monoclinic hafnium dioxide [P21/c], Fe substituting for Hf (Fe_{Hf}) by r2SCAN (remark: this charge state isn't settled) => Bader charge of the Fe atom (defect charge +3) 1.91 e, Bader charge of the Fe atom (defect charge +1) 1.97 e, Bader charge of the Fe atom (defect charge 0) 1.93 e, Bader charge of the Fe atom (defect charge -1) 1.87 e, Bader charge of the Fe atom (defect charge -2) 1.47 e, Bader charge of the Fe atom (defect charge -3) 1.12 e
hexagonal lanthanum(III) oxide, Fe substituting for La (Fe_{La}) by r2SCAN => Bader charge of the Fe atom (defect charge +3) 1.90 e, Bader charge of the Fe atom (defect charge +2) 1.85 e, Bader charge of the Fe atom (defect charge +1) 1.79 e, Bader charge of the Fe atom (defect charge 0) 1.71 e, Bader charge of the Fe atom (defect charge -1) 1.28 e, Bader charge of the Fe atom (defect charge -2) 0.76 e
wurtzite beryllia, Fe interstitial (Fe_{i}) by r2SCAN => Bader charge of the Fe atom (defect charge +4) 1.74 e, Bader charge of the Fe atom (defect charge +1) 0.71 e, Bader charge of the Fe atom (defect charge 0) 0.07 e, Bader charge of the Fe atom (defect charge -2) -1.38 e, Bader charge of the Fe atom (defect charge -4) -1.57 e